First-principles data

| formula | space group | case | functional | remark | result |
|---|---|---|---|---|---|
| CdZn$_4$SeTe$_4$ | Imm2, #44 | (100)-oriented surface, d$_{slab}$ = 8.6 Å | HSEsol | - | computed bandgap energy 2.5 eV |
| InP | - | (110) film, about 10 Å thick, with As for the outermost P | HSE | - | computed bandgap energy 1.5 eV |
| HfCo$_4$Ag | F-43m, #216 | neutral Ag-on-Hf antisite defect, 24-atom supercell, referenced to the pure elements | r²SCAN+rVV10 | doubtful: it includes the strain energy of another functional's geometry | ΔE$_f$ 2.1 eV |
| MnAl$_4$ | I4/m, #87 | (110)-oriented surface, d$_{slab}$ = 4.4 Å | WC | - | electronic density of states near the Fermi level (within about 0.2 eV) 0.499 states/eV per atom; spin polarization ratio near the Fermi energy -10.85 %; maximum local spin moment 2.238 Bohr magnetons |
| In5Cl3I2 | C2/m | - | HSE | - | length of lattice vector a 16.58 Å; b-axis length 4.761 Å; c-axis lattice parameter 11.84 Å; ρ 4.096 g cm⁻³; mean nearest-neighbor separation 3.140 Å; β (conventional cell) 125.8 ° |
| Mg2SiO4 | Fddd | (001) surface, 13.5 Å film | DFT-LDA | - | electron affinity (EA) 3.7 eV |
| TiNbPd$_2$Si$_2$ | Pmn2$_1$, #31 | As at the Si position (next to 2 Nb, 4 Pd and 3 Ti), dopant: As, 25% | r²SCAN | - | length of lattice vector a 3.787 Å; b-axis length 6.431 Å; c-axis lattice parameter 7.453 Å; mean dopant–neighbour distance over the 9 closest atoms 2.628 Å; change in average atomic volume 1.582 % |
| Ti2SiAsTe2 | - | neutral Te vacancy in a sheet, 24-atom cell, from the pure elements | vdW-DF-cx | doubtful: it includes the strain energy of another functional's geometry | ΔE$_f$ 2.6 eV |
| BaNiGe | P4/nmm, #129 | (101)-oriented surface, d$_{slab}$ = 11.3 Å | GGA-PBEsol | - | electronic density of states near the Fermi level (within about 0.2 eV) 0.814 states/eV per atom |
| CaZnAs | C2/m, #12 | (010)-oriented surface, d$_{slab}$ = 10.5 Å | TM | - | valence band maximum below the vacuum level 3.5 eV |
| Ni$_2$CuAl$_2$ | R3m, #160 | - | GGA-PBEsol | without LO-TO splitting | highest phonon wavenumber at q = 0 (without LO–TO splitting) 366 1/cm |
| β-Sr$_2$GeN$_2$ | - | (110)-oriented surface, d$_{slab}$ = 9.7 Å | rev-vdW-DF2 | doubtful: it includes the strain energy of another functional's geometry | surface energy γ 0.9 J/m^2 |
| ScGe | Pnma, #62 | - | SCAN | - | electronic density of states near the Fermi level (within about 0.4 eV) 0.462 states/eV per atom |
| PtPd$_9$Ag$_2$ | P4/mmm, #123 | neutral vacancy on the Ag sublattice, calculated in a cell of 24 atoms | HSE | - | electronic density of states near the Fermi level (within about 0.4 eV) 0.977 states/eV per atom |
| Zn7S3Te4 | Imm2 | neutral S vacancy (site 2 of 2), 28-atom cell, from the pure elements | PET-OMAD-S+D3(BJ) (machine-learned potential) | - | ΔE$_f$ 3.7 eV |
| FrZnI3 | Cmc21 | (010) surface, 22.1 Å film | mBEEF | - | electron affinity (EA) 2.7 eV |